Calculated properties

## one Xe atom on free-standing monolayer h-BN with a 13-atom hole (the three rings about one B) whose 9 rim atoms each carry one H
r²SCAN+rVV10 results
remark: r2SCAN+rVV10 missed its lab check on the few such cases measured
E(physisorbed system) − E(clean surface) − E(free adsorbate): -0.215 eV
permeation barrier from the physisorbed state: 0.081 eV

## one Kr atom on free-standing graphene with a 16-atom hole (four rings, fused as in pyrene) whose 10 rim atoms are replaced by O
RPBE-D3(0) on r²SCAN+rVV10 geometries results
remark: r2SCAN+rVV10 missed its lab check on the few such cases measured
E(physisorbed system) − E(clean surface) − E(free adsorbate): -0.115 eV